Within r2SCAN meta-GGA, a (11-20)-oriented surface of SrAu5 intermetallic [P6/mmm, no. 191] is found to have an E_vac − EF of 4.37 eV.
A (201)-oriented surface of hafnium niobium germanide (Hf2NbGe2) [P4/mbm, no. 127] was studied in r2SCAN+rVV10, where its E_vac − EF equals 4.39 eV.
A (111)-oriented surface of zirconium copper silicide (ZrCu6Si2) [P4/mmm, no. 123] was studied in RPBE, where its E_vac − EF equals 4.24 eV.
Within r2SCAN meta-GGA, a (010)-oriented surface of magnesium cobalt boride (Mg2Co5B4) [Fmmm, no. 69] is found to have an E_vac − EF of 3.84 eV.
Within r2SCAN meta-GGA, a (01-11)-oriented surface of PtCuSn2 intermetallic [P-3m1, no. 164] is found to have an E_vac − EF of 4.41 eV.
Within r2SCAN meta-GGA, a (010)-oriented surface of Sc6Co5 intermetallic [Immm, no. 71] is found to have an E_vac − EF of 3.06 eV.
Within r2SCAN meta-GGA, the (111) surface of Ni3CuN [Pm-3m] is found to have an E_vac − EF of 5.35 eV.
Within RPBE, a L12-ordered Cu3Ag(110) slab is found to have an E_vac − EF of 4.26 eV.
The (221) surface of V2WMo [Fm-3m] was studied in r2SCAN meta-GGA, where its E_vac − EF equals 4.21 eV.
Within r2SCAN+rVV10, a (11-23)-oriented surface of hafnium oxide (Hf3O) [R-3c, no. 167] is found to have an E_vac − EF of 3.98 eV.
Within r2SCAN meta-GGA, the (0001) surface of Pt2InSn2 [P63/mmc] is found to have an E_vac − EF of 4.03 eV.
Within r2SCAN meta-GGA, a (211)-oriented surface of ZrVTc2 intermetallic [Fm-3m, no. 225] is found to have an E_vac − EF of 3.83 eV.
A (100)-oriented surface of ZrNi4In intermetallic [F-43m, no. 216] was studied in r2SCAN meta-GGA, where its E_vac − EF equals 3.80 eV.
a chromium aluminium carbide MAX phase(10-10) slab was studied in r2SCAN meta-GGA, where its E_vac − EF equals 4.45 eV.
A (102)-oriented surface of MgPtIn intermetallic [Pnma, no. 62] was studied in r2SCAN meta-GGA, where its E_vac − EF equals 3.92 eV.
Within r2SCAN meta-GGA, a (21-30)-oriented surface of zirconium tin nitride (Zr5Sn3N) [P6_3/mcm, no. 193] is found to have an E_vac − EF of 4.37 eV.